crystal; theory; remark; dissociation energy D_0 [eV]
dissociation of TaO(NH2)⁺ into TaO⁺ and NH2 in the gas phase; ωB97M-V//ωB97X-D3(BJ); not checked against measurements; 4.83
MoO2F⁻(g) → MoOF⁻(g) + O(g); ωB97M-V//ωB97X-D3(BJ); not checked against measurements; 7.05